First-principles data

Calculations on the product complex of the gas-phase reaction Al(CH3CH(CH3)O)(CH3)2 + HOSiH2OSiH2OH → Al(OSiH2OSiH2OH)(CH3)2 + CH3CH(CH3)OH (singlet; path: proton relay through the neighboring OH; second reactant: a molecular model of a pair of neighbouring silanols; surface modeled: silica) with ωB97M-V//ωB97X-D3(BJ) (remark: not checked against measurements) yield an enthalpy minus the summed enthalpies of the isolated reactants, all at 298 K of -158.9 kJ mol⁻¹.
With PBE0-D3(BJ)//ωB97X-D3(BJ), we obtain for the reactant complex of the gas-phase reaction MoCl5 + Si(OH)(NH2)3 → Mo(OSi(NH2)3)Cl4 + HCl (doublet; second reactant: a molecular model of a silanol on nitride; surface modeled: silicon nitride) (remark: not checked against measurements) an enthalpy minus the summed enthalpies of the isolated reactants, all at 298 K of -76.0 kJ mol⁻¹.
With r²SCAN-D4//ωB97X-D3(BJ), we obtain for the product complex of the gas-phase reaction CoCp2 + Si(OH)4 → Co(OSi(OH)3)Cp + CpH (doublet; second reactant: a molecular model of a silanol, in a model with no Si-H; surface modeled: silica) (remark: not checked against measurements) an enthalpy minus the summed enthalpies of the isolated reactants, all at 298 K of 13.9 kJ mol⁻¹.
With PBE0-D3(BJ)//ωB97X-D3(BJ), we obtain for the product complex (PC) for the ligand exchange WCl6(g) + Al(CH3)3(g) → W(CH3)Cl5(g) + Al(CH3)2Cl(g) (multiplicity: singlet) (remark: not checked against measurements) an enthalpy minus the summed enthalpies of the isolated reactants, all at 298 K of -106.6 kJ mol⁻¹.